Simulation summary

Formula; Symmetry; Case; Method; Remark; Bulk modulus [GPa]
ordered Cd0.5Hg0.25Zn0.25Se0.25Te0.75; Pmm2; -; GGA-PBEsol; -; 46
Au5Al3; P4/mmm; -; MACE-MPA-0 (machine-learned potential); -; 134
LaHg2Cd; Fm-3m; -; r²SCAN; -; 63
ScNi2Zn; P4/mmm; -; DFT-LDA; -; 164
Be2Hg2ZnTe5; I-4m2; -; GGA-PBEsol; -; 50
ordered In0.5Al0.5P0.5As0.5; P3m1; -; optB88-vdW; -; 62
Fe2Co2In; R-3m; -; r²SCAN; -; 152
Co4Ni3; Cm; -; PET-OMat-S (machine-learned potential); -; 178
RhCu6Pt; P-6m2; -; r²SCAN; -; 187
SrAuSn2Ge; I4mm; -; PET-OMAD-S (machine-learned potential); -; 58
Sc3AsOS2; C2/m; -; MACE-MPA-0 (machine-learned potential); -; 59
Mg2Sc2Ti; I4/mmm; -; PET-OMAD-S (machine-learned potential); doubtful: it relaxed to a cell whose proportions differ from the given one's by over 8%; 50
KCuC2; P4/mmm; -; GGA-PBEsol; -; 36
TiFe4Al8; I4/mmm; at a pressure of 5 GPa; r²SCAN; doubtful; 149
Al2Ti2O7; C2/c; -; rigid-ion Morse (force field); -; 107
Y5Si2O12; C2/m; -; SevenNet-0 (machine-learned potential); -; 159
B4PAsSb2; Pmm2; -; PET-MAD-S 1.6 (machine-learned potential); -; 127
Cu2CdSnSe3Te; Amm2; -; PET-OMAD-S (machine-learned potential); -; 56
LaKF4; P4/mmm; -; r²SCAN; -; 60
MgCu2SiSe4; I-42m; -; GGA-PBEsol; -; 68
Ca2YS3; P-3m1; -; HSE; -; 72
CaAg2S2; P-3m1; -; GGA-PBEsol; -; 71
NbRuCo; P63/mmc; -; r²SCAN; -; 264
elpasolite Cs2NaYbF6; -; -; SevenNet-0 (machine-learned potential); -; 32